Simulation summary

Formula  Space group  expt.  Functional  Remark  Result
beta-cadmium tellurite  -  CdTeO3 (amorphous): formation enthalpy -618 kJ/mol  RPBE  it relaxed far from the starting structure  energy of formation -0.96 eV/atom
Ta4AlC3  P63/mmc  -  SCAN  -  energy of formation -0.58 eV/atom
PbO (lead(II) oxide)  No. 129  -  r2SCAN0  -  electronic permittivity 4.89
CaC2  I4/mmm  a = 3.88, c = 6.37 Å (CaC2 I, tI6)  RPBE  -  lattice constant a 3.964 Å; lattice constant c 6.447 Å